DFT results

According to r2SCAN+rVV10, ZnZrTe$_{3}$ in C2/m has a formation energy per atom of -0.7 eV atom⁻¹.

At the r²SCAN level, the (111) surface of TaVPt6 in P4/mmm shows a work function Φ of 4.9 eV.